{"compound": "a-SiO2 on (-201)-oriented β-Ga2O3", "system": "O atom (bonded to 4 Ga at 1.88 to 2.13 Å; 6.1 Å into the β-Ga2O3 from the interface) in a stack", "method": "HSE06 hybrid DFT", "remark": "one small model of the interface", "ground-state intrinsic atomic orbital charge q_IAO of O [e]": -0.74}
{"compound": "one extra H2O molecule (intact or dissociated into two OH groups) in a-InGaZnO4 (cooling rate 270 K/ps)", "system": "averaged over sites neighbouring voids", "method": "HSE06 hybrid DFT", "remark": "a learned potential made the glass; not checked against measurements, and a related check on crystals missed", "energy of the dissociated state (two OH groups) relative to the molecular state [eV]": -0.69}
{"compound": "elementary step *HBr → *Br + *H on Mo(321)", "method": "rev-vdW-DF2", "remark": "not checked against measurements", "reaction energy with each species adsorbed separately [eV]": -2.73}
{"compound": "amorphous silicon nitride with 20 at.% incorporated H (SiN:H, simulated as Si44N62H26)", "system": "reaction Si-N + H2O → Si-OH + H-N of one molecule with one Si-N bond, attack at the Si of one SiN4 unit, 1.76 Å bond taken as typical, leaving N shared by 3 Si at 120° and 122° to this bond", "method": "transition-state theory on r²SCAN+rVV10", "remark": "not checked against measurements; the glass is a bond-switching model; the attacked bond doesn't fully break; no tunnelling or back reaction", "decadic logarithm of the kinetic prefactor in s⁻¹ with the zero-point vibrational term at 25 °C": 13.9, "log₁₀ of the elementary-step rate constant in s⁻¹ once the molecule has reached the bond, at 400 °C": -2.9, "common logarithm of the rate per bond in s⁻¹ at sorption equilibrium with 1 bar of gas at 400 °C": -9.1, "decadic logarithm of the kinetic prefactor in s⁻¹ with the zero-point vibrational term at 400 °C": 13.2, "log₁₀ of the elementary-step rate constant in s⁻¹ once the molecule has reached the bond, at 900 °C": 3.7, "common logarithm of the rate per bond in s⁻¹ at sorption equilibrium with 1 bar of gas at 900 °C": -3.2}
{"compound": "SiC", "space_group": "P63mc", "system": "Cu on Si's site at the Si core of the basal 30° Shockley partial, 4H polytype, Burgers vector 1/3⟨1-100⟩, line along ⟨11-20⟩, glide plane (0001), core structure: glide set, with its core atoms paired along the line, one defect per 12.3 Å of line", "method": "r2SCAN meta-GGA", "remark": "not checked against measurements", "(+1/0) transition level above the bulk valence band maximum for the defect at the dislocation core [eV]": 0.53, "(0/-1) transition level above the bulk valence band maximum for the defect at the dislocation core [eV]": 1.36, "ε(+1/0) − E_VBM in the bulk [eV]": 0.02, "ε(0/-1) − E_VBM in the bulk [eV]": 0.97, "ε(-1/-2) − E_VBM in the bulk [eV]": 1.63, "ε(-2/-3) − E_VBM in the bulk [eV]": 2.35}
{"compound": "δ-AuSn", "space_group": "P63/mmc", "system": "r2SCAN structure", "method": "DFT (PBEsol)", "ballistic-limit conductance per cross-sectional area, current crossing the (0001) plane [×10¹⁵ S/m²]": 0.674, "ballistic-limit conductance per cross-sectional area, current crossing the (10-10) plane [×10¹⁵ S/m²]": 0.703, "ballistic-limit conductance per cross-sectional area, current crossing the (11-20) plane [×10¹⁵ S/m²]": 0.716, "ballistic-limit conductance per cross-sectional area, current crossing the (10-11) plane [×10¹⁵ S/m²]": 0.674}
{"compound": "diamond cubic Si", "space_group": "Fd-3m", "system": "interstitial Fe next to interstitial H, net spin 2 μB at charge +1 and 3 μB at charge 0, in a metastable form at charge 0", "method": "DD-r²SCAN", "remark": "such values missed their lab check", "vertical absorption energy for exciting an electron from the defect at charge 0 to the conduction band [eV]": 0.92, "vertical transition energy for radiative hole capture, initial charge state 0 [eV]": 0.22}
{"compound": "P63mc ZnO containing 2.6×10²¹ cm⁻³ of Zr_Zn substitutional defects (6.25% of Zn sites)", "system": "neutral dopants in a periodic supercell, undoped r2SCAN lattice parameters, without SOC", "method": "r2SCAN meta-GGA", "remark": "not checked against measurements", "Fermi energy measured from the bottom of the conduction band in the dopant-free host with as many added electrons and a uniform neutralizing background [eV]": 2.436}
{"compound": "boron nitride", "space_group": "F-43m", "system": "O solute atom at an N lattice site, coherent TB on (111),, rotational twin, defect charge q = +1", "method": "r2SCAN meta-GGA", "remark": "not checked against measurements", "dopant segregation energy at the site closest to the fault plane, taken from the side of the polar fault with the lower dopant energy, negative values meaning segregation is favored [eV]": -0.028}
{"compound": "N-doped SiGe (F-43m, 3.7×10²⁰ cm⁻³, 1.56% of Ge sites substituted)", "system": "alloy with chemical order, periodic uncharged dopants, r2SCAN-optimized lattice of the undoped material, site-symmetry group 3m, spin-orbit effects ignored", "method": "LAK on r²SCAN geometries", "remark": "not checked against measurements", "theoretical mean energy of the minority-spin in-gap impurity band above the valence band maximum [eV]": 1.00, "theoretical E_min − E_V for the minority-spin impurity band in the band gap [eV]": 0.63, "theoretical energy above E_v of the top of the minority-spin impurity band in the band gap [eV]": 1.12, "minority-spin in-gap impurity band filling [%]": 0.0, "proportion of the impurity-induced minority-spin gap states residing on nitrogen [%]": 10, "projection of the spin-down (minority) in-gap impurity band onto the atoms adjacent to N [%]": 28}
{"compound": "indium(III) phosphide", "system": "Sb-on-In substitution, neutral, defect concentration 1 × 10²⁰ cm⁻³", "method": "r²SCAN + T-matrix and Boltzmann transport", "remark": "this method missed its lab check", "relative decrease in lattice thermal conductivity κ_L at 300 K [%]": 73, "added lattice thermal resistivity Δ(1/κ_L) at 300 K [m K/kW]": 43}
{"compound": "cluster of 5 Pd atoms on the bare monoclinic HfO2(-111) surface", "system": "adsorption only, no surface reaction", "method": "DFT (PBEsol)", "remark": "the same calculation in r2SCAN+rVV10 missed its lab check", "energy of the heaped or upright form less the flat-lying form [eV]": -0.77}